First-principles data

At the GGA-PBEsol level, Rh₄Ti₂SiGe (No. 65) shows a maximum first-shell bond length around silicon of 2.775 Å. At the r²SCAN level, Si7C (Pmm2) shows a maximum first-shell bond length around silicon of 2.405 Å. According to r²SCAN, SiSn (Pmma) (at 2 GPa) has a maximum first-shell bond length around silicon of 2.575 Å and a change in cell volume of -2.921 %. At the GGA-PBEsol level, Si₃C (No. 12) (-1.5% biaxial strain in the (001) plane) shows a maximum first-shell bond length around silicon of 2.623 Å. According to r²SCAN, SiC (No. 24) has a maximum first-shell bond length around silicon of 2.224 Å. According to r²SCAN, PbSn₄GeSi₂ (No. 8) (+1.5% biaxial strain in the (001) plane) has a maximum first-shell bond length around silicon of 2.712 Å and an out-of-plane strain ε⊥ for the (001) orientation of -1.212 %. According to r²SCAN, Fe₄Y₂Si₃Ge (No. 38) (+2.4% biaxial strain in the (001) plane) has a maximum first-shell bond length around silicon of 2.269 Å and an out-of-plane strain ε⊥ for the (001) orientation of -1.837 %. At the r²SCAN level, Rh₂Ba₂Si₃Ge₃ (No. 5) (-2.25% uniaxial strain along [001]) shows a maximum first-shell bond length around silicon of 2.697 Å and a mean strain normal to the load axis of 0.679 %. According to r²SCAN, FeB-type HfSi (+1% biaxial strain in the (100) plane) has a maximum first-shell bond length around silicon of 2.874 Å and an out-of-plane strain ε⊥ for the (100) orientation of -0.778 %. According to r²SCAN, Mg₂SiO₄ (No. 36) (at 5 GPa) has a maximum first-shell bond length around silicon of 1.863 Å and a change in cell volume of -2.443 %. According to r²SCAN, GeSi3 (Cmcm) (-0.75% biaxial strain in the (001) plane) has a maximum first-shell bond length around silicon of 2.390 Å and an out-of-plane strain ε⊥ for the (001) orientation of 0.355 %. According to r²SCAN, Ge2Sn5Si (Cmm2) has a maximum first-shell bond length around silicon of 2.635 Å.